Crystal, Space group, System, Theory, Remark, Result
MgS, P63mc, -1% biaxial strain in the (0001) plane, PBE+D3(BJ), -, "calculated direct gap E_g,dir 3.602 eV"
Ni3Pd, "Pmm2, No. 25", -, PET-OMat-S (machine-learned potential), -, polycrystalline shear modulus in the Voigt-Reuss-Hill approximation 62.37 GPa; E_Hill 168.4 GPa; Hill-averaged Poisson ratio 0.350; isotropic aggregate V_P 5.280 km s⁻¹; transverse sound velocity v_t of the polycrystalline aggregate 2.535 km s⁻¹; Debye temperature Θ_D from the average sound velocity 369.8 K
WSeTe, -, sheet, HSE06, -, "calculated direct gap E_g,dir 2.006 eV"
ordered W0.25Mo0.75S2, "P-6m2, No. 187", -, PET-OMAD-S+D3(BJ) (machine-learned potential), -, polycrystalline shear modulus in the Voigt-Reuss-Hill approximation 51.94 GPa; E_Hill 128.5 GPa; C11 247.2 GPa; C12 68.05 GPa; C13 21.60 GPa; C33 101.8 GPa
AsCdClHg, "P3m1, No. 156", under 1.5 GPa, PBE, -, density of electronic states g(E) within roughly 0.2 eV on either side of the Fermi level 0.166 states/eV per atom
Hg6S2SeTe3, "Cm, No. 8", "biaxial ε_∥ = -2%, (001) plane", LDA, -, mean atomic volume 29.1 Å³ per atom
SrSnO3, R-3, on the lattice of CdSnO3, MS2, -, directional harmonic mean hole mass ⟨1/m_h*⟩⁻¹ 2.156 m0
defect chalcopyrite zinc selenogallate, -, "biaxial ε_∥ = -1%, (001) plane", PBEsol, -, lattice strain Δd/d_0 of the (001) planes 0.972 %
MoO9Te2, "Cmmm, No. 65", -, PBE+rVV10L, doubtful: it includes the strain energy of another functional's geometry, formation energy from the elements -1.18 eV atom⁻¹
AlBP2, "P3m1, No. 156", -, HSE06, -, calculated energy gap 1.28 eV
ordered Hf0.25Zr0.75O2, "Pm, No. 6", -, PBEsol, -, avg. NN distance at the Zr site (5 neighbors) 2.037 Å
MoN2Zr, "P-3m1, No. 164", "biaxial ε_∥ = +3%, (11-20) plane", PET-OMat-S (machine-learned potential), -, energy relative to the unstrained structure 33.34 meV atom⁻¹; half-trace of the in-plane stress tensor (compression negative) 15.57 GPa
O10SbTa3, "Pmm2, No. 25", -, PBEsol, -, directional harmonic mean hole mass ⟨1/m_h*⟩⁻¹ 2.064 m0
Ga3N4Y, "Pm-3m, No. 221", -, SevenNet-0 (machine-learned potential), -, formation energy from the elements -0.36 eV atom⁻¹
BaO6PbZr2, "Pmm2, No. 25", "biaxial ε_∥ = +2%, (001) plane", r2SCAN, -, mean atomic volume 15.2 Å³ per atom
Re2Cr, P-3m1, -, PBE, -, density of electronic states g(E) within roughly 0.2 eV on either side of the Fermi level 1.063 states/eV per atom; Fermi-surface average of v_F 4.238 10⁵ m/s